Computed values

low-density amorphous InGaZnO₄ (4.75 g/cm³), In atom (bonded to 5 O; 3.78 Å from the defect) at an O vacancy holding one H (charge +1; as H on metal; the missing O was bonded to 2 In and 1 Ga; nearest metals Ga at 1.8 Å, In at 2.3 Å, In at 2.7 Å, Zn at 3.2 Å and In at 3.5 Å); r2SCAN (remark: such values missed their lab check, which had only other elements; a learned potential made the glass); QCC C_Q for In-115 192 MHz; ηQ 0.85